Within PET-MAD scaled to r²SCAN, in a cluster expansion on structures that the potential relaxed and DFT didn't, LiHfPtAl in F-43m (pair: Al Hf) (remark: or higher) is found to have an order–disorder transition temperature from an MLIP-based cluster expansion scaled to DFT of 4000 K and a temperature of complete disorder from a cluster expansion fitted to a machine-learned potential and scaled to DFT of 4000 K.